Simulation summary

MACE-MPA-0 (machine-learned potential) gives CaSb2HfO6 (R3) an atomic volume of 17 A^3/atom.
r2SCAN+SOC predicts that BaLaAu<sub>2</sub>Zn<sub>2</sub> (P-3m1) has a calculated electronic band gap of 0.0 eV.
LAK gives Fe<sub>3</sub>PtNi<sub>2</sub> (P3m1) (remark: doubtful: it includes the strain energy of another functional's geometry) a formation energy from the elements of 0.0 eV atom⁻¹.
PET-MAD-S 1.6+D3(BJ) (machine-learned potential) gives RaMgPH (P3m1) ((0001) biaxial strain, ε = +1%) a lowest zone-center optical phonon frequency (negative if imaginary) of 107.2 cm⁻¹.
r2SCAN meta-GGA predicts that NbN (Pm-3m) (remark: without LO-TO splitting) has a maximum zone-center phonon frequency (no LO-TO splitting) of 517 cm⁻¹.
PET-OMat-S+D3(BJ) (machine-learned potential) gives Bi2Se2Te (R3m) a relative energy E<sub>rel</sub> (reference: R-3m structure) of -37.69 meV per atom.
PET-OMat-S (machine-learned potential) predicts that YLu3Zn2In2 (P-4m2) has an atomic volume of 24 A^3/atom.
HSE06 hybrid DFT predicts that ZrMn<sub>2</sub>O<sub>6</sub> (P-31m) (with the lattice vectors of TiMn<sub>2</sub>O<sub>6</sub>) has a net magnetic moment μ of 0.7 μB/atom.
r2SCAN meta-GGA gives Ti<sub>4</sub>CN<sub>3</sub> (Pmmm) a crystallographic density D<sub>x</sub> of 5.292 g/cc, a mean NN distance of 2.118 Å, a cell length a of 3.007 Å, a b lattice parameter of 4.253 Å, a c lattice constant of 6.025 Å and an average distance from the Ti site to its 6 nearest neighbors of 2.128 Å.
rMGGAC gives SrH2GeO2BrCl (Cm) a calculated electronic band gap of 3.3 eV.
HSE06 hybrid DFT predicts that Ni3Zn (Pm-3m) (on the lattice of Ni3Al) has a density of states within about 0.2 eV of the Fermi energy of 0.414 states/eV per atom, a spin polarization near the Fermi level of -57.48 % and a largest on-site spin moment of 0.585 μB.
SevenNet-0 (machine-learned potential) gives Y<sub>2</sub>Ag<sub>3</sub> (I4/mmm) a B<sub>0</sub> of 70 GPa.
DFT (PBEsol) predicts that CdSc3N (Pm-3m) (remark: without LO-TO splitting) has a maximum zone-center phonon frequency (no LO-TO splitting) of 441 cm⁻¹.
DFT (PBEsol) gives Ba<sub>2</sub>TlInSb<sub>2</sub> (Cm) a mean interatomic distance between thallium and its 3 nearest neighbouring atoms of 3.080 Å and a mean interatomic distance between indium and its 3 nearest neighbouring atoms of 3.011 Å.
optB88-vdW gives Al<sub>2</sub>B<sub>3</sub>As<sub>3</sub>Sb<sub>2</sub> (Imm2) (under an applied pressure of 16 GPa) (remark: doubtful: the result may owe much to the strain of another method's geometry) a density of states within about 0.2 eV of the Fermi energy of 0.194 states/eV per atom.
HSE06 hybrid DFT gives Zn5Se3Te2 (Imm2) a calculated electronic band gap of 2.0 eV.
SCAN+rVV10 predicts that GaAl<sub>5</sub>As<sub>6</sub> (P-4m2) (with the lattice vectors of GaAl<sub>5</sub>P<sub>6</sub>) has a calculated electronic band gap of 1.5 eV.
DFT (PBEsol) predicts that Na2MoOBr5 (I4mm) (remark: not the ground state) has an atomic volume of 31 A^3/atom.
HSE06 hybrid DFT predicts that Zn2SSe (P63mc) has a calculated minimum direct band gap of 2.662 eV.
SevenNet-0 (machine-learned potential) predicts that La<sub>2</sub>CrMoO<sub>8</sub> (C2) (under uniaxial strain of +1% in the [001] direction) has a lowest zone-center optical phonon frequency (negative if imaginary) of 33.84 cm⁻¹.
r2SCAN meta-GGA predicts that V<sub>2</sub>IrC (R3m) (+1% axial strain along [11-20] at fixed cross-section) has a mean NN distance of 2.162 Å, a minimum first-shell distance around Ir of 2.667 Å and a longest center-to-vertex distance in the Ir coordination polyhedron of 2.863 Å.
AM05 predicts that ReCrB2 (Amm2) has an atomic volume of 9 A^3/atom.
WC gives YNi (Pm-3m) a density of states within about 0.2 eV of the Fermi energy of 0.662 states/eV per atom and an avg. Fermi velocity v<sub>F</sub> of 6.182 10⁵ m/s.
DFT (PBEsol) gives AuCu<sub>2</sub>Zn (P4/mmm) a bulk resistivity × MFP, directional mean of 7.964 10⁻¹⁶ Ω m², a basal-plane resistivity scaling figure of merit (ρ<sub>0λ</sub>) of 7.819 10⁻¹⁶ Ω m², a c-axis resistivity scaling figure of merit (ρ<sub>0λ</sub>) of 8.272 10⁻¹⁶ Ω m², a Poisson's ratio (Voigt–Reuss–Hill average) of 0.369, a longitudinal wave velocity of the polycrystalline aggregate of 4.220 km s⁻¹ and a polycrystalline transverse sound velocity of 1.925 km s⁻¹.
MEAM (force field) predicts that CoPd3 (P4/mmm) (-1% biaxial strain in the (001) plane) has an atomic volume of 14 A^3/atom.
DFT (PBEsol) predicts that Cd<sub>3</sub>Zr (P4/mmm) has a density of states within about 0.2 eV of the Fermi energy of 0.455 states/eV per atom, an avg. Fermi velocity v<sub>F</sub> of 6.455 10⁵ m/s, a Drude plasma energy ħω_p averaged over directions of 5.353 eV, an unscreened plasma energy in the basal plane of 5.831 eV, a Drude plasma frequency for light polarized along c of 4.239 eV and a bulk resistivity × MFP, directional mean of 12.86 10⁻¹⁶ Ω m².
DFT (PBEsol) predicts that Gd3HfO (P-4m2) has a density of states within about 0.4 eV of the Fermi energy of 1.023 states/eV per atom, a shear modulus (VRH average) of 43.68 GPa, a Young's modulus E in the Hill approximation of 111.2 GPa, an elastic stiffness c11 of 124.0 GPa, an elastic stiffness c12 of 59.96 GPa and an elastic stiffness c13 of 60.55 GPa.
evGW@r2SCAN gives TiPtSi (F-43m) a calculated minimum direct band gap of 2.479 eV.
r2SCAN+D3(BJ) gives In2Sb2SeSTe4 (P2/m) an average distance from the In site to its 6 nearest neighbors of 2.923 Å.
r2SCAN+D3(BJ) predicts that BiSbSe2Te (P21/m) (at 2 GPa) has a cell length a of 7.160 Å, a b lattice parameter of 4.127 Å, a c lattice constant of 9.922 Å, a crystallographic density D<sub>x</sub> of 7.187 g/cc, a mean NN distance of 2.817 Å and a minimum first-shell distance around Sb of 2.670 Å.
DFT-LDA gives Si2Ge3C (Imm2) a formation energy from the elements of 0.3 eV atom⁻¹.
PET-MAD-S 1.6 (machine-learned potential) predicts that Cs<sub>2</sub>AuI (Cmcm) has an atomic volume of 49 A^3/atom.